According to r2SCAN molecular dynamics, the recoil ejection of Au from the surface of clean Au(111) (E_recoil = 4.587 eV, directed along the outward normal, on the topmost Au (9 Au–Au bonds to the slab), A_cell = 0.87 nm², T = 0 K, single run) has an atomic-sphere magnetic moment of the Au at t = 252.41 fs of 0.32 μB and an atomic-sphere magnetic moment of the Au at t = 330.41 fs of 0.38 μB.